monoclinic InSc2Y2N5 (C2/m)
functional: hybrid DFT (HSE06)
median energy of the optical transitions: 6.386 eV

PbTe (P63/mmc), +1% uniaxial strain along [0001]
functional: TASK
median energy of the optical transitions: 3.357 eV